DFT results

At the M06-SX level, Mg2Hg2SeS3 in Pm (remark: doubtful: it includes the strain energy of another functional's geometry) shows an energy of mixing from MgHgSe2 and MgHgS2 in the Pmn21 structure of 14.88 meV/atom.